Computed values

At the r2SCAN+rVV10//rev-vdW-DF2 level, O2* on Si-terminated HfSi(210) (cell axes b < c < a) (remark: the same calculation in rev-vdW-DF2 missed its lab check on binding energies; some starts fell apart, so it may be short-lived) shows a harmonic free energy of adsorption at 10 Pa (200 °C) of -1.58 eV, a harmonic free energy of adsorption at 10 Pa (300 °C) of -1.34 eV and a harmonic free energy of adsorption at 10 Pa (400 °C) of -1.10 eV. At the RPBE//rev-vdW-DF2 level, CH3CH2CHCH2_ads on iridium (211) (remark: the same calculation in rev-vdW-DF2 missed its lab check on binding energies) shows a harmonic free energy of adsorption at 10 Pa (200 °C) of 0.28 eV, a harmonic free energy of adsorption at 10 Pa (300 °C) of 0.55 eV and a harmonic free energy of adsorption at 10 Pa (400 °C) of 0.82 eV. At the optB88-vdW//rev-vdW-DF2 level, SiH(CH3)3_ads on molybdenum (110) (remark: the same calculation in rev-vdW-DF2 missed its lab check on binding energies; some starts fell apart, so it may be short-lived) shows a harmonic free energy of adsorption at 10 Pa (200 °C) of 0.64 eV, a harmonic free energy of adsorption at 10 Pa (300 °C) of 0.87 eV and a harmonic free energy of adsorption at 10 Pa (400 °C) of 1.10 eV. According to r2SCAN+rVV10//rev-vdW-DF2, C2H4(ads) on PtSi(011) (b < a < c setting) with outermost Si layer (remark: the same calculation in rev-vdW-DF2 missed its lab check on binding energies) has a harmonic free energy of adsorption at 10 Pa (200 °C) of -0.85 eV, a harmonic free energy of adsorption at 10 Pa (300 °C) of -0.59 eV and a harmonic free energy of adsorption at 10 Pa (400 °C) of -0.34 eV. According to RPBE//rev-vdW-DF2, AlCl_ads on copper (111) (remark: the same calculation in rev-vdW-DF2 missed its lab check on binding energies) has a harmonic free energy of adsorption at 10 Pa (200 °C) of -0.62 eV, a harmonic free energy of adsorption at 10 Pa (300 °C) of -0.39 eV and a harmonic free energy of adsorption at 10 Pa (400 °C) of -0.16 eV. According to rev-vdW-DF2, SiH2Cl2* on Si-terminated TiSi(210) (cell axes b < c < a) (remark: this method missed its lab check on binding energies) has a harmonic free energy of adsorption at 10 Pa (200 °C) of -0.24 eV, a harmonic free energy of adsorption at 10 Pa (300 °C) of 0.02 eV and a harmonic free energy of adsorption at 10 Pa (400 °C) of 0.27 eV. At the optB88-vdW//rev-vdW-DF2 level, SiH3OC(CH3)(CHC(CH3)(O)) adsorbed on Ru/Si-terminated CsCl-type RuSi(110) (remark: the same calculation in rev-vdW-DF2 missed its lab check on binding energies; a lower, chelated state may have been missed) shows a harmonic free energy of adsorption at 10 Pa (200 °C) of -0.53 eV, a harmonic free energy of adsorption at 10 Pa (300 °C) of -0.20 eV and a harmonic free energy of adsorption at 10 Pa (400 °C) of 0.14 eV. According to r2SCAN+rVV10//rev-vdW-DF2, HN(CH3)2 adsorbed on the Si/Ti termination of Ti5Si3(0001) (remark: the same calculation in rev-vdW-DF2 missed its lab check on binding energies; run without spin, with rev-vdW-DF2's change with spin added; the program warned about an electronic state) has a harmonic free energy of adsorption at 10 Pa (200 °C) of -0.22 eV, a harmonic free energy of adsorption at 10 Pa (300 °C) of 0.03 eV and a harmonic free energy of adsorption at 10 Pa (400 °C) of 0.28 eV. According to r2SCAN+rVV10//rev-vdW-DF2, Al(N(CH3)2)3/NiAl(110) (Al/Ni-terminated) (remark: the same calculation in rev-vdW-DF2 missed its lab check on binding energies) has a harmonic free energy of adsorption at 10 Pa (200 °C) of -1.23 eV, a harmonic free energy of adsorption at 10 Pa (300 °C) of -0.92 eV and a harmonic free energy of adsorption at 10 Pa (400 °C) of -0.61 eV. At the r2SCAN+rVV10//rev-vdW-DF2 level, CH3OH on Al-terminated Al3Ta(110) (remark: the same calculation in rev-vdW-DF2 missed its lab check on binding energies) shows a harmonic free energy of adsorption at 10 Pa (200 °C) of 0.36 eV, a harmonic free energy of adsorption at 10 Pa (300 °C) of 0.59 eV and a harmonic free energy of adsorption at 10 Pa (400 °C) of 0.82 eV. At the rev-vdW-DF2 level, CH4 adsorbed on Si-terminated MnP-type RhSi(011) (axes b < a < c) (remark: this method missed its lab check on binding energies) shows a harmonic free energy of adsorption at 10 Pa (200 °C) of 0.66 eV, a harmonic free energy of adsorption at 10 Pa (300 °C) of 0.81 eV and a harmonic free energy of adsorption at 10 Pa (400 °C) of 0.96 eV. According to optB88-vdW//rev-vdW-DF2, CH3CH2NHCH3 adsorbed on Rh(111) (remark: the same calculation in rev-vdW-DF2 missed its lab check on binding energies) has a harmonic free energy of adsorption at 10 Pa (200 °C) of -0.17 eV, a harmonic free energy of adsorption at 10 Pa (300 °C) of 0.10 eV and a harmonic free energy of adsorption at 10 Pa (400 °C) of 0.36 eV. According to rev-vdW-DF2, Al(N(CH3)2)2Cl(ads) on aluminum/cobalt-terminated CoAl(110) (remark: this method missed its lab check on binding energies) has a harmonic free energy of adsorption at 10 Pa (200 °C) of -1.05 eV, a harmonic free energy of adsorption at 10 Pa (300 °C) of -0.74 eV and a harmonic free energy of adsorption at 10 Pa (400 °C) of -0.43 eV. According to rev-vdW-DF2, adsorbed MoO2Cl2 on β-phase Mo2N(001) with a mixed Mo–N termination (remark: this method missed its lab check on binding energies) has a harmonic free energy of adsorption at 10 Pa (200 °C) of -3.93 eV, a harmonic free energy of adsorption at 10 Pa (300 °C) of -3.63 eV and a harmonic free energy of adsorption at 10 Pa (400 °C) of -3.33 eV. At the RPBE//rev-vdW-DF2 level, MoO2I2 adsorbed on Si-terminated tetragonal MoSi2(112) (remark: the same calculation in rev-vdW-DF2 missed its lab check on binding energies; the surface itself rearranges; some starts fell apart, so it may be short-lived) shows a harmonic free energy of adsorption at 10 Pa (200 °C) of 0.03 eV, a harmonic free energy of adsorption at 10 Pa (300 °C) of 0.33 eV and a harmonic free energy of adsorption at 10 Pa (400 °C) of 0.62 eV. At the optB88-vdW//rev-vdW-DF2 level, CHCNH2 adsorbed on Co(0001) (remark: the same calculation in rev-vdW-DF2 missed its lab check on binding energies) shows a harmonic free energy of adsorption at 10 Pa (200 °C) of -1.66 eV, a harmonic free energy of adsorption at 10 Pa (300 °C) of -1.39 eV and a harmonic free energy of adsorption at 10 Pa (400 °C) of -1.12 eV. According to rev-vdW-DF2, adsorbed SiH3N(C(CH3)(NCH3))(CH3) on the (10-15) surface of ruthenium (remark: this method missed its lab check on binding energies) has a harmonic free energy of adsorption at 10 Pa (200 °C) of -3.11 eV, a harmonic free energy of adsorption at 10 Pa (300 °C) of -2.77 eV and a harmonic free energy of adsorption at 10 Pa (400 °C) of -2.42 eV. At the RPBE//rev-vdW-DF2 level, HCHO adsorbed on the Ni/Si termination of NiSi(111) (remark: the same calculation in rev-vdW-DF2 missed its lab check on binding energies) shows a harmonic free energy of adsorption at 10 Pa (200 °C) of -0.28 eV, a harmonic free energy of adsorption at 10 Pa (300 °C) of -0.02 eV and a harmonic free energy of adsorption at 10 Pa (400 °C) of 0.24 eV. According to optB88-vdW//rev-vdW-DF2, SiI3OC(CH3)(CHC(CH3)(O)) adsorbed on Si-terminated NiSi2(111) (remark: the same calculation in rev-vdW-DF2 missed its lab check on binding energies; a lower, chelated state may have been missed) has a harmonic free energy of adsorption at 10 Pa (200 °C) of -0.59 eV, a harmonic free energy of adsorption at 10 Pa (300 °C) of -0.26 eV and a harmonic free energy of adsorption at 10 Pa (400 °C) of 0.06 eV. According to optB88-vdW//rev-vdW-DF2, Al(CH3CH(CH2)CH3)Cl2 adsorbed on Al/Ir-terminated IrAl(110) (remark: the same calculation in rev-vdW-DF2 missed its lab check on binding energies) has a harmonic free energy of adsorption at 10 Pa (200 °C) of -0.80 eV, a harmonic free energy of adsorption at 10 Pa (300 °C) of -0.51 eV and a harmonic free energy of adsorption at 10 Pa (400 °C) of -0.23 eV. At the r2SCAN+rVV10//rev-vdW-DF2 level, SiH3Cl adsorbed on Ni-terminated δ-Ni2Si(100) (axes b < a < c) (remark: the same calculation in rev-vdW-DF2 missed its lab check on binding energies) shows a harmonic free energy of adsorption at 10 Pa (200 °C) of -0.89 eV, a harmonic free energy of adsorption at 10 Pa (300 °C) of -0.63 eV and a harmonic free energy of adsorption at 10 Pa (400 °C) of -0.38 eV. According to r2SCAN+rVV10//rev-vdW-DF2, CH3OH adsorbed on the Al/Sc termination of Al3Sc(111) (remark: the same calculation in rev-vdW-DF2 missed its lab check on binding energies) has a harmonic free energy of adsorption at 10 Pa (200 °C) of 0.16 eV, a harmonic free energy of adsorption at 10 Pa (300 °C) of 0.39 eV and a harmonic free energy of adsorption at 10 Pa (400 °C) of 0.61 eV. At the optB88-vdW//rev-vdW-DF2 level, AlHCl2 on Al-terminated RuAl(100) (remark: the same calculation in rev-vdW-DF2 missed its lab check on binding energies) shows a harmonic free energy of adsorption at 10 Pa (200 °C) of -1.16 eV, a harmonic free energy of adsorption at 10 Pa (300 °C) of -0.89 eV and a harmonic free energy of adsorption at 10 Pa (400 °C) of -0.63 eV. At the rev-vdW-DF2 level, cyclo-[CH(SiCl3)CHCHCHCH] on Si-terminated CoSi2(111) (remark: this method missed its lab check on binding energies) shows a harmonic free energy of adsorption at 10 Pa (200 °C) of 0.62 eV, a harmonic free energy of adsorption at 10 Pa (300 °C) of 0.90 eV and a harmonic free energy of adsorption at 10 Pa (400 °C) of 1.18 eV.